First-principles data

Formula & Space group & Functional & Lowest zone-center optical phonon frequency (negative if imaginary) [cm⁻¹] \\
\hline
NaAlSe$_{2}$ & P$\bar{3}$m1 & BEEF-vdW & 75.66 \\